Within strained cells' levels (r2SCAN, without spin-orbit coupling), HgAsP (C222<sub>1</sub>) (temperature: 600, bands: hse06, carriers: holes, doping: 19) is found to have a valence-band deformation potential of 0.7 eV.

Within strained cells' levels (r2SCAN, without spin-orbit coupling), CdTe<sub>3</sub> (C2/c) (temperature: 600, bands: hse06, carriers: holes, doping: 19) is found to have a valence-band deformation potential of 2.3 eV.